When a (110)-oriented monoclinic Pt3Si surface in C2/m (9.1 Å thick film) is calculated with HISS, the theoretical E_gap is 0.00 eV.
We ran MS-PBEl on a (100)-oriented orthorhombic Mg3S2Se surface in Immm (9.3 Å thick film) and found that its theoretical E_gap is 1.76 eV.
We ran SevenNet-0 (machine-learned potential) on a (010)-oriented monoclinic Bi2CaO4 surface in C2/m (8.8 Å thick film) and found that its surface energy σ is 0.71 J m-2.
We ran rev-vdW-DF2 on v_Te^{0} in triclinic ZnTe2V2O10 in P-1 (relative to the pure elements, supercell of 30 atoms) (remark: doubtful: it includes the strain energy of another functional's geometry) and found that its ΔEf is 6.14 eV.
We ran r2SCAN on orthorhombic Sr3SeTe2 in Immm (remark: doubtful) and found that its electron band mass is 0.38 m₀.
We ran PBEsol on tetragonal ScMg2Ge in P4/mmm and found that its density of electronic states g(E) within roughly 0.4 eV on either side of the Fermi level is 0.372 states/eV per atom.
When vanadium at the silicon position (site 2 of 2) in coesite (silica) (1 out of 8) is calculated with M08-HX, the theoretical largest eigenvalue gap in the neighborhood of the Fermi level is 7.559 eV, the theoretical electronic gap between occupied and empty levels is 7.559 eV, the total spin magnetic moment of the cell is 1 Bohr magnetons and the maximum site-projected spin moment is 0.942 Bohr magnetons. Experiment gives undoped SiO2 (quartz, P3121) a band gap of 9.0 eV (approximate).
We ran PET-OMat-S (machine-learned potential) on Zr6AlGaP in P-6 and found that its polycrystalline transverse sound velocity is 2.989 km/s and its elastic Debye temperature θD is 364.5 K.